Calculated properties

Compound; Space group; System; Functional; Calculated energy gap [eV]; expt.
BeTe; F-43m, cubic; +1.5% uniaxial strain along [001]; N12-SX; 2.7; unstrained BeTe (F-43m): band gap 2.8 eV